Computed values

With r2SCAN, we obtain for LiMgFeCr2NbO8 in C2/m (remark: the magnetic order is undecided) a magnetic moment per atom of 0.00 μ_B/atom.